DFT results

compound  symmetry  case  method  result
Al2 Ni1 Ru1  P4/mmm, tetragonal  neutral missing ruthenium atom, (001)-oriented, in-plane biaxial strain of -3%, supercell size 32 atoms  PBEsol  DOS within ~0.4 eV of EF 0.462 states/eV per atom
Bi3 Se4  -  2D slab  PBE  DOS within ~0.4 eV of EF 0.328 states/eV per atom
ordered AlP₀.₇₅Sb₀.₂₅  R3m, rhombohedral  iron replacing aluminum (site 4 of 4), 1/16 substitution  r2SCAN  DOS within ~0.4 eV of EF 0.125 states/eV per atom; degree of spin polarisation around EF -59.13 %; total magnetization of the cell 4.451 Bohr magnetons; maximum local spin moment 3.413 Bohr magnetons
C2 Hf1 Nb1  P4/mmm, tetragonal  neutral niobium-on-hafnium antisite defect, simulation box of 32 atoms  PBEsol  DOS within ~0.4 eV of EF 0.287 states/eV per atom
SnGe15  Cm  P substituting for Ge (site 9 of 15), 1 in 30  GFN1-xTB (tight binding)  DOS within ~0.4 eV of EF 0.139 states/eV per atom
Si6C5Ge  Cm  -  PBE  DOS within ~0.4 eV of EF 0.101 states/eV per atom
Ge2 Si3 Sn1  P3m1, trigonal  neutral silicon-on-tin antisite defect, simulation box of 24 atoms  PBEsol  DOS within ~0.4 eV of EF 0.085 states/eV per atom
Hf1 O4 W1  Pc, monoclinic  -  r2SCAN  DOS within ~0.4 eV of EF 0.331 states/eV per atom
ordered Hf₀.₂₅Zr₀.₅Ti₀.₂₅N  P2/m, monoclinic  -  optB86b-vdW  DOS within ~0.4 eV of EF 0.375 states/eV per atom
As2 Pb1 Pd2  P4/nmm, tetragonal  -  PBE  DOS within ~0.4 eV of EF 0.461 states/eV per atom
wolfram  Im-3m, cubic  neutral hydrogen in an interstitial position, simulation box of 32 atoms  rSCAN  DOS within ~0.4 eV of EF 0.427 states/eV per atom
Ir2 Pd1 Pt1 Si4  Pm, monoclinic  neutral platinum-on-palladium antisite defect, simulation box of 32 atoms  PBEsol  DOS within ~0.4 eV of EF 0.168 states/eV per atom